## CuGaTe2 [R-3m], (11-20) surface, 4.0 Å film
PET-OMat-S (machine-learned potential) results
γ_surf: 0.07 J/m2

## ZnSiN₂(11-20) surface [R3m], 7.7 Å film
PET-OMAD-S (machine-learned potential) results
γ_surf: 1.22 J/m2

## CuInO₂(11-20) surface [P3m1], 3.5 Å film
SevenNet-0 (machine-learned potential) results
γ_surf: 0.39 J/m2

## tetragonal WO₃(100) surface [P4/ncc], 8.0 Å film
PBE results
γ_surf: 0.78 J/m2

## Te-I(0001) surface, 9.9 Å film
PBEsol+SOC results
remark: doubtful: it includes the strain energy of another functional's geometry
γ_surf: 0.39 J/m2

## Mg4ZnO5 [Immm], (010) surface, 4.2 Å film
LDA results
remark: doubtful: it includes the strain energy of another functional's geometry
γ_surf: 1.32 J/m2

## TaNiSi(110) surface [F-43m], 9.9 Å film
SevenNet-l3i5 (machine-learned potential) results
γ_surf: 1.86 J/m2

## InGaTe2 [R-3m], (11-20) surface, 8.5 Å film
BLYP results
remark: doubtful: it includes the strain energy of another functional's geometry
γ_surf: -0.20 J/m2

## hcp Cu(0001) surface, 6.3 Å film
vdW-DF-cx results
remark: doubtful: it includes the strain energy of another functional's geometry
γ_surf: 1.76 J/m2
lab value: Cu (Fm-3m): mean surface energy 1.65 J/m² (solid-vapor)

## TaAl(11-20) surface [P-6m2], 8.8 Å film
optB86b-vdW results
remark: doubtful: it includes the strain energy of another functional's geometry
γ_surf: 2.34 J/m2

## PbSn4Se5 [I4/mmm], (110) surface, 12.0 Å film
r²SCAN results
γ_surf: 0.07 J/m2

## wurtzite BP [P63mc], (11-20) surface, 11.2 Å film
PBEsol results
remark: doubtful: it includes the strain energy of another functional's geometry
γ_surf: 1.82 J/m2